tantalum monocarbide (Fm3̄m), substitutional vanadium on the tantalum site
functional: DFT-r2SCAN
QTAIM atomic charge q(V): 1.51 e
magnetic moment on the V atom: 1.32 μ_B
relaxation volume: -2.6 Å3
closest V-C contact: 2.21 Å

NiAl (Pm-3m), V on Ni's site
functional: DFT-r2SCAN
QTAIM atomic charge q(V): 0.02 e
magnetic moment on the V atom: 2.02 μ_B
relaxation volume: 6.5 Å3
closest V-Al contact: 2.56 Å
closest V-Ni contact: 2.83 Å

tungsten carbide (P6̄m2), vacancy-mediated migration of vanadium, W-site substitutional–vacancy pair, vacancy also on the W site
functional: DFT-r2SCAN
vanadium Bader net charge in the minimum-energy state: 1.50 e
m_V, lowest-energy state: 0 μ_B
ground-state relaxation volume: -4.3 Å3
minimum V-C distance in the ground state: 2.15 Å

substitutional vanadium on an zirconium site in a-Ni₅₀Zr₅₀, arithmetic mean over sites
functional: DFT-r2SCAN
remark: a learned potential made the glass
electrons lost by V according to Bader charge analysis: 0.56 e
volume of the Bader basin of V: 13.9 Å3
local magnetic moment of V: 1.90 μ_B
NN distance around V: 2.46 Å